Computed values

r²SCAN shifted to the HSE06 gap predicts that CsAsBrF3 (P-1) has a threshold energy for direct absorption of 1 per micrometer of 5.32 eV, a calculated energy difference ΔE (absorption onset minus band gap) of 0.03 eV, a threshold energy for direct absorption of 10 per micrometer of 5.38 eV, a direct absorption coefficient at 589 nm of 0.00 per μm and an ideal solar cell efficiency for a 0.5 μm thick absorber with direct absorption only of 0.0 %.
r²SCAN shifted to the HSE06 gap gives DyAsO4 (I41/amd) (remark: 4f levels left out) a threshold energy for direct absorption of 1 per micrometer of 6.42 eV, a calculated energy difference ΔE (absorption onset minus band gap) of 0.34 eV, a threshold energy for direct absorption of 10 per micrometer of 7.23 eV, a direct absorption coefficient at 589 nm of 0.00 per μm and an ideal solar cell efficiency for a 0.5 μm thick absorber with direct absorption only of 0.0 %.
r²SCAN shifted to the HSE06 gap predicts that Cs2TlCd2F7 (I4/mmm) has a threshold energy for direct absorption of 1 per micrometer of 6.21 eV, a calculated energy difference ΔE (absorption onset minus band gap) of 0.45 eV, a threshold energy for direct absorption of 10 per micrometer of 6.27 eV, a direct absorption coefficient at 589 nm of 0.00 per μm and an ideal solar cell efficiency for a 0.5 μm thick absorber with direct absorption only of 0.0 %.
r²SCAN+U shifted to the HSE06 gap predicts that MnGaF5 (C2/c) has a threshold energy for direct absorption of 1 per micrometer of 5.94 eV, a calculated energy difference ΔE (absorption onset minus band gap) of 1.02 eV, a threshold energy for direct absorption of 10 per micrometer of 7.96 eV, a direct absorption coefficient at 589 nm of 0.00 per μm and an ideal solar cell efficiency for a 0.5 μm thick absorber with direct absorption only of 0.0 %.